crystal	case	theory	mean bond length from W to F [Å]	mean bond length from W to oxo [Å]	mean bond length from W to hydroxide [Å]	mean bond length from W to water [Å]	number of hydrogen bonds donated to the outer waters	number of hydrogen bonds accepted from the outer waters
aqueous [WO2F(OH)(H2O)2] complex	octahedral, singlet	B3LYP-D4/C-PCM with 12 explicit outer waters	1.927	1.746	1.917	2.278	5	6